DFT results

r²SCAN predicts that Tb5NiS4 [C2/m] has an atomic volume of 21.6 Å^3/atom.
r²SCAN predicts that Hf3Al3C5 [P63/mmc] has a shear elastic modulus of 174 GPa and a Young's modulus (Y) of 411 GPa.
r²SCAN, with faces that a learned potential relaxed and DFT didn't gives Hf2Co3Ni4 [C2/m] an E_f (5 nm NP, from slabs relaxed by MLIP, not DFT) of -0.097 eV/atom.
r²SCAN+rVV10 gives Tl2ZnF4 [I4/mmm] a magnetic moment per atom of 0.00 μB per atom.